First-principles data

Q: What does r2SCAN-D4//ωB97X-D3(BJ) give for the gas-phase dissociative electron attachment e⁻ + nPrCHO → CH2CHO⁻ + C2H5 (parent molecule: butanal) (remark: not checked against measurements)?
A: The 0 K thermochemical limit for the reaction is 1.37 eV.

Task: estimate the ωB97M-V//ωB97X-D3(BJ) result for the gas-phase electron-impact dissociative ionization RuCl2(OH) + e⁻ → Cl⁺ + RuCl(OH) + 2e⁻ (remark: not checked against measurements; a ground state's spin is unsure).
Answer: 0 K thermochemical limit for the reaction 15.57 eV

Task: estimate the r2SCAN-D4//ωB97X-D3(BJ) result for dissociative electron attachment to gas-phase Zr(GeH3)Cl3 producing ZrCl3⁻ and GeH3 (remark: not checked against measurements; a ground state's spin is unsure).
Answer: 0 K thermochemical limit for the reaction 0.99 eV

Task: estimate the B2GP-PLYP-D3(BJ)//ωB97X-D3(BJ) result for the reaction RhF2(OH)(g) + e⁻ → RhF2⁺(g) + OH(g) + 2e⁻ (remark: not checked against measurements).
Answer: 0 K thermochemical limit for the reaction 12.77 eV

Q: What does ωB97M-V//ωB97X-D3(BJ) give for dissociative electron attachment to gas-phase Si(SiH3)Cl2 yielding Si(SiH3)Cl⁻ + Cl (remark: not checked against measurements)?
A: The 0 K thermochemical limit for the reaction is 1.91 eV.

Q: What does ωB97M-V//ωB97X-D3(BJ) give for the gas-phase ion-pair formation e⁻ + In(NEtMe)3 → In(NEtMe)2⁻ + NEtMe⁺ (rearranged) + e⁻ (remark: not checked against measurements)?
A: The 0 K thermochemical limit for the reaction is 5.57 eV.

Q: What does r2SCAN-D4//ωB97X-D3(BJ) give for dissociative electron attachment to gas-phase AsH(NH2) yielding As(NH2)⁻ + H (remark: not checked against measurements)?
A: The 0 K thermochemical limit for the reaction is 2.21 eV.

Task: estimate the ωB97M-V//ωB97X-D3(BJ) result for the gas-phase dissociative electron attachment e⁻ + Zr(NH2)3(NMe2) → Zr(NH2)2(NMe2)⁻ + NH2 (remark: not checked against measurements).
Answer: 0 K thermochemical limit for the reaction 4.16 eV